Simulation summary

hexagonal zinc telluride in P63mc | SevenNet-0 (machine-learned potential) | C44 13.74 GPa | Voigt-Reuss-Hill Poisson ratio ν_VRH 0.338 | speed of sound (longitudinal, polycrystalline) 3.414 km s⁻¹ | S-wave velocity of the polycrystalline material 1.688 km s⁻¹ | θD^el 182.4 K; vs lab value: ZnTe (F-43m): Poisson's ratio = 0.31, longitudinal speed of sound = 3.8 km/s (298 K); ZnTe (cubic, F-43m): Debye temperature = 225 K (single crystal)
In2GaAs3 in P3m1 | DFT-r2SCAN | C44 28.52 GPa | Voigt-Reuss-Hill Poisson ratio ν_VRH 0.276 | HV (empirical estimate) 4.762 GPa | speed of sound (longitudinal, polycrystalline) 4.323 km s⁻¹ | S-wave velocity of the polycrystalline material 2.405 km s⁻¹ | θD^el 267.1 K
Mg2HfGeO6 in R3 | SevenNet-0 (machine-learned potential) | C44 64.23 GPa | Voigt-Reuss-Hill Poisson ratio ν_VRH 0.287 | speed of sound (longitudinal, polycrystalline) 6.357 km s⁻¹ | S-wave velocity of the polycrystalline material 3.472 km s⁻¹ | θD^el 519.8 K
PbSiGe2 in P-4m2 | SevenNet-l3i5 (machine-learned potential) | C44 22.08 GPa | Voigt-Reuss-Hill Poisson ratio ν_VRH 0.361 | speed of sound (longitudinal, polycrystalline) 3.941 km s⁻¹ | S-wave velocity of the polycrystalline material 1.839 km s⁻¹ | θD^el 205.4 K
Co5Pt2Cu in P3m1 | PET-OMat-S (machine-learned potential) | C44 63.11 GPa | Voigt-Reuss-Hill Poisson ratio ν_VRH 0.303 | speed of sound (longitudinal, polycrystalline) 4.918 km s⁻¹ | S-wave velocity of the polycrystalline material 2.614 km s⁻¹ | θD^el 374.8 K
θ-Ga2Cu, in the unit cell of Al2Cu | PET-OMat-S (machine-learned potential) | C44 27.25 GPa
rhombohedral germanium selenide | DFT-PBEsol | C44 45.37 GPa | Voigt-Reuss-Hill Poisson ratio ν_VRH 0.215 | speed of sound (longitudinal, polycrystalline) 4.124 km s⁻¹ | S-wave velocity of the polycrystalline material 2.485 km s⁻¹ | θD^el 293.2 K
Ta2Si3C5 in R3m | MACE-MPA-0 (machine-learned potential) | C44 26.78 GPa | Voigt-Reuss-Hill Poisson ratio ν_VRH 0.346 | speed of sound (longitudinal, polycrystalline) 5.797 km s⁻¹ | S-wave velocity of the polycrystalline material 2.815 km s⁻¹ | θD^el 410.2 K
Ca2LaIrO6 in R-3 | MACE-MPA-0 (machine-learned potential) | C44 44.19 GPa | Voigt-Reuss-Hill Poisson ratio ν_VRH 0.327 | speed of sound (longitudinal, polycrystalline) 5.551 km s⁻¹ | S-wave velocity of the polycrystalline material 2.815 km s⁻¹ | θD^el 386.4 K
K4AsI in I4/mmm | PET-OMAD-S (machine-learned potential) | C44 6.64 GPa
W2CSi in P-6m2 | PET-MAD-S 1.6 (machine-learned potential) | C44 194.5 GPa | Voigt-Reuss-Hill Poisson ratio ν_VRH 0.275 | speed of sound (longitudinal, polycrystalline) 5.915 km s⁻¹ | S-wave velocity of the polycrystalline material 3.294 km s⁻¹ | θD^el 470.5 K
Nb2AuCuSi4 in P-4m2 | PET-MAD-S 1.6 (machine-learned potential) | C44 83.75 GPa